According to r2SCAN molecular dynamics, one impact of a neutral 15 eV He atom on bare W(100) surface (incident along the normal, on a line that passes 1.87 Å from W at the top and 1.94 Å from W at the top, slab at 0 K) (remark: one trajectory, not a mean) has a deepest penetration of the helium projectile beneath the uppermost slab atom (negative if it stays above that atom) of 0.41 Å, a minimum projectile–W distance along the trajectory of 1.15 Å and a highest single-atom tungsten recoil energy in the target of 0.98 eV.